Simulation summary

TiW3 [Immm, orthorhombic] was studied in r2SCAN meta-GGA, where its highest phonon frequency equals 303 cm-1, its mean phonon frequency equals 181 cm-1, its Debye temperature of the mean phonon frequency equals 346 K, its widest phonon gap equals 11 cm-1, its zero point energy equals 33.6 meV/atom and its isochoric specific heat at 298 K equals 0.155 J/(g K).
Within r2SCAN with spin–orbit coupling, CB electrons in Ba3In2O11Zn5 [F-43m, cubic] is found to have a Seebeck coefficient at 900 K (doping 1e+18 per cm³) of -476 μV/K, a Seebeck coefficient at 900 K (doping 1e+19 per cm³) of -282 μV/K and a Seebeck coefficient at 900 K (doping 1e+20 per cm³) of -114 μV/K.
Within r2SCAN+rVV10 and HSE06, Br4Cs2Cu [Pnma, orthorhombic] is found to have an electronic permittivity of 3.21, an ionic permittivity of 3.51, a refractive index of 1.79, a birefringence of 0.102, a reflectance below the gap of 0.081 and an electronic polarisability of 25.6 Å³ per formula unit.
LiErW2O8 [P2/c] was studied in r2SCAN meta-GGA, where its highest polar longitudinal frequency equals 936 cm-1.
Within r2SCAN meta-GGA, O6RuSrTe [P312, trigonal] (temp. 300 K) is found to have a lattice thermal conductivity of 4.9 W/(m K), an isotopically pure lattice thermal conductivity of 4.9 W/(m K), a lattice thermal conductivity in 100 nm grains of 3.5 W/(m K), a lattice thermal diffusivity of 2.2 mm²/s, an isochoric heat capacity of 2.22 MJ/(m³ K) and a heat capacity weighted anharmonic linewidth percent of frequency of 2.5.
BaO8V3 [P-1, triclinic] was studied in r2SCAN+U, where its highest phonon frequency equals 958 cm-1, its highest longitudinal phonon frequency at gamma equals 951 cm-1, its mean phonon frequency equals 381 cm-1, its Debye temperature of the mean phonon frequency equals 731 K, its widest phonon gap equals 133 cm-1 and its zero point energy equals 70.8 meV/atom.
CB electrons in β-O7P2Sn2 [P-1, triclinic] was studied in HSE06 with spin–orbit coupling, where its highest power factor over relaxation time (300 K) equals 4.1 ×10¹⁰ W/(m K² s), its highest power factor over relaxation time (600 K) equals 9.3 ×10¹⁰ W/(m K² s) and its highest power factor over relaxation time (900 K) equals 12 ×10¹⁰ W/(m K² s).
Within r2SCAN+rVV10, Ag3Te3Y [R-3, rhombohedral] is found to have a highest mode slope of 5.6 cm-1/GPa, a highest mode Gruneisen parameter of 1.50, a least Gruneisen parameter of modes from 50 cm-1 of 1.0 and a bulk modulus of 43 GPa.